First-principles data

## Mg6MnPt5 (space group #71)
r2SCAN meta-GGA results
nearest neighbours (Mg–Pt): 2.67 Å
nearest neighbours (Mn–Pt): 2.85 Å

## Sc4C2Bi (space group #166)
r2SCAN meta-GGA results
elastic constant (C11): 202 GPa
elastic constant (C12): 59.9 GPa
elastic constant (C13): 32.6 GPa
elastic constant (C33): 164 GPa
elastic constant (C44): 23.3 GPa
elastic constant (C14): 4.6 GPa

## SrPd2GaAl (space group P4/nmm)
r2SCAN meta-GGA results
states at the Fermi level per eV per atom of its element (Sr 4d): 0.45
states at the Fermi level per eV per atom of its element (Pd 4d): 0.20
states at the Fermi level per eV per atom of its element (Ga 4s): 0.048
states at the Fermi level per eV per atom of its element (Ga 4p): 0.61
states at the Fermi level per eV per atom of its element (Al 3p): 0.49

## CaBiRh2O6 (space group #146)
r2SCAN meta-GGA results
resistivity times mean free path along worst axis: 95.1 ×10⁻¹⁶ Ω m²
spin polarisation of current: -12 %